formula  space group  functional  volume [Å^3/atom]
Ca5Pt2  C2/c, No. 15  DFT (r2SCAN)  29.0
In3Ga2P5  Cm  DFT (r2SCAN)  23.5
Ca2Pt2SiGe5  Amm2  MACE-MPA-0 (machine-learned potential)  20.0
Cd2Zn3Se2Te3  Cm, No. 8  Stillinger-Weber (force field)  28.0